Computed values

Sn2Pb3SeTe4 in R3m; r2SCAN+rVV10; enthalpy of formation: -0.43 eV/atom
Hf6MoWCo4 in I4/mmm; r2SCAN meta-GGA; enthalpy of formation: -0.15 eV/atom
yttrium oxybromide in R-3m; r2SCAN+D3(BJ)-ATM; enthalpy of formation: -3.35 eV/atom
Pt4GaSn in P4/mmm; LAK; enthalpy of formation: -0.49 eV/atom
Cd1 Cu2 O3 in Pmmn; r2SCAN meta-GGA; enthalpy of formation: -0.85 eV/atom
Cd2 Hg1 S1 Te2 in I-4m2; DFT-LDA; enthalpy of formation: -0.34 eV/atom
C1 Ge1 Si10 in Cm; r2SCAN+SOC; enthalpy of formation: 0.14 eV/atom
Mg1 N2 Th1 in Pmmn; PET-OMat-S+D3(BJ) (machine-learned potential); enthalpy of formation: -1.36 eV/atom